Task: estimate the r2SCAN+rVV10 result for an isolated slab with 6 metal-atom layers built from bulk P42/nmc Hf0.5Zr0.5O2 in the (101) orientation (hkl referred to a 3.6×3.6×5.2 Å cell, Hf/Zr alternating planes, clean surfaces, 2 Dy substituting Hf and 1 O vacancy per 45 Å², dopants in cation layer 2) (remark: not checked against measurements).
Answer: mean effective coordination number of Dy 7.6, mean bond length of Dy 2.320 Å, mean Bader charge of Dy 2.13 e, shortest distance from Dy to Dy 3.62 Å, shortest distance from Dy to O vacancy 4.03 Å and mean change in the bond vectors far from the dopants 0.04 Å